First-principles data

zinc blende Si0.5Ge0.5, Cr(Si), an ordered alloy, charge -1, spin 3/2, about C3v symmetry, nucleus: Cr with 4 Ge at 2.45 to 2.46 Å, part of the defect and with the most spin
functional: HSE06
remark: transition-metal guests' couplings missed their lab check; may be spin-contaminated; the orbital term is left out, and may be large
isotropic ⁵³Cr hyperfine coupling a: 10.8 MHz
axial ⁵³Cr hyperfine coupling b (A∥ = a + 2b): -3.90 MHz

hexagonal La2O3 (P-3m1), Cr on La's site, charge 0, spin 3/2, about Cs symmetry, nucleus: Cr with 4 O at 1.86 to 1.94 Å, part of the defect and with the most spin
functional: HSE06
remark: transition-metal guests' couplings missed their lab check; the orbital term is left out, and may be large
isotropic ⁵³Cr hyperfine coupling a: 28.1 MHz
axial ⁵³Cr hyperfine coupling b (A∥ = a + 2b): 1.08 MHz